Calculated properties

1. bixbyite indium oxide (No. 206), Na_In defect, charge -1, spin 1/2, on the In site with 6 O at a mean 2.18 Å, about C1 symmetry, nucleus: In with 6 O at 2.08 to 2.40 Å, 2.4 Å from the atom with the most spin: HSE06 hybrid DFT (remark: this charge is never the stable one; the isotropic part lacks core polarization) principal ¹¹⁵In hyperfine value (smallest in size) -212 MHz, principal ¹¹⁵In hyperfine value (middle in size) -218 MHz, principal ¹¹⁵In hyperfine value (largest in size) -224 MHz
2. a shorted capacitor of wurtzite Al0.67Sc0.33N (0001) between Pt(111) electrodes, 8 cation planes thick, ordered alloy with zigzag chains of the rarer cation, fcc Pt strained to fit the film, abrupt single-domain model, with 1/3 N removed and 1/3 O added for each outermost cation at its top interface, polarized away from the top interface: RPBE on r²SCAN+rVV10 geometries (remark: the same calculation in HSE06 missed its lab check) electron barrier (interface that the polarization points away from) 1.80 eV, electron barrier (interface that the polarization points toward) 1.97 eV, hole barrier (interface that the polarization points away from) 1.20 eV, hole barrier (interface that the polarization points toward) 1.04 eV
3. free-standing ZrO₂ slab (parent phase: polar orthorhombic Pca21, orientation: (011), cation layers: 6), polar axis c, 1×2 cell, with 1 × (O²⁻ added on the positive face and O²⁻ taken off on the negative face) per 76 Å² cell: r²SCAN on r²SCAN+rVV10 geometries (remark: not checked against measurements) surface energy (mean of both faces) 1.54 J/m², energy relative to the bulk monoclinic (P21/c) phase 658.0 meV per cation, energy of the crystal that it was cut from relative to the bulk monoclinic (P21/c) phase 50.0 meV per cation, vacuum level at the polarization's positive face minus that at its negative face 0.30 eV
4. a-InGaZnO₄, O atom (neighbours Ga at 1.89 Å (which has 4 O), Zn at 1.95 Å (4 O), In at 2.30 Å (6 O), In at 2.50 Å (5 O); 3.98 Å from the defect) at an O vacancy (charge +2; the missing O was bonded to 3 In and 1 Zn; nearest metals In at 2.1 Å, Zn at 2.2 Å, In at 2.4 Å, In at 2.9 Å and Ga at 3.0 Å), 1 eV broadening, energy scale calibrated to ZnO's measured peak: r²SCAN with a full core hole (remark: not checked against measurements; a learned potential made the glass) peak cross-section of the O K-edge absorption (1st of 3 peaks) 0.99 Mb, peak cross-section of the O K-edge absorption (2nd of 3 peaks) 0.76 Mb, peak cross-section of the O K-edge absorption (3rd of 3 peaks) 0.65 Mb
5. wz-AlN with a cation-site Y concentration of 16.7%, (0001) film at +2% biaxial strain, one quasi-random Al40Y8N48 cell, single domain: DFT-LDA (remark: not checked against measurements) elastic constant C11 291 GPa, elastic constant C12 125 GPa, elastic constant C13 117 GPa, elastic constant C33 242 GPa, elastic constant C44 103 GPa
6. Ge(111):H (1 H per top Ge), etch step (*Ge)SiI3 + HF(g) + H2O(g) → *GeH + H2O(g) + SiI3F(g) (HF breaking the last Si-Ge back bond, with H2O as the proton's relay), 1.25 nm² cell: r²SCAN+rVV10 zero-point correction to the co-adsorption energy of both molecules before reaction 0.15 eV, zero-point correction to the reaction energy (from the separated reactants to the separated products) 0.01 eV
7. amorphous SiO₂ with 4.1 OH groups/nm², N atom (in a molecule with no bond to the surface; bonded to H, C and Si; accepting an H bond from O) of intact adsorbed SiH2(NHtBu)2, coverage 0.69 per nm²: PBEsol ΔSCF on r²SCAN+rVV10 geometries (remark: not checked against measurements; one small patch, and a learned potential made the glass; the surface is metastable, as it has a lower form) core-level N 1s binding-energy shift (relative to N bonded to H, C and Si in gaseous SiH2(NHtBu)2) 0.36 eV
8. Cu on Zr's site in amorphous ZrB2, mean over sites: r2SCAN meta-GGA (remark: not checked against measurements; a learned potential made the glass; some hops differ from the host atom's; some hops end in hardly any well; sites were chosen for an easy hop of the host's atom) activation energy of the vacancy hop relative to Zr's own (barrier difference less binding) -0.86 eV
9. PSG with a 1:8 P:Si atomic ratio (modeled as Si₃₂P₄O₇₄), reaction Si-O + HBr → Si-Br + H-O of one molecule with one Si-O bond, at one 1.61 Å bond picked as typical, with the attacked Si bonded to 4 O, and the leaving O to 2 Si at an angle of 162° to the bond: r²SCAN on r²SCAN+rVV10 geometries (remark: not checked against measurements; the glass is a bond-switching model) energy of the molecule beside the bond before it reacts (relative to the free gas and the empty glass) -0.06 eV
10. gaseous SnOI, name: iodooxotin: r²SCAN-D4//ωB97X-D3(BJ) (remark: not checked against measurements) vertical ionization energy 9.30 eV, adiabatic ionization energy (the cation is rearranged) 7.79 eV, adiabatic electron affinity 3.24 eV
11. non-crystalline In–Ga–Zn oxide with [In]:[Ga]:[Zn] = 1:3:6, O atom (bonded to 1 In and 3 Zn at 1.90 to 2.15 Å), defect-free, quenched sample 4: HSE06 on r²SCAN geometries (remark: such values missed their lab check; a learned potential made the glass) quadrupole coupling C_Q of ¹⁷O -3.26 MHz
12. phosphorus adatom on the (211) surface of iridium: r²SCAN+rVV10//rev-vdW-DF2 (remark: the same calculation in rev-vdW-DF2 missed its lab check) formation energy (against PH3(g) and H2(g)) -3.07 eV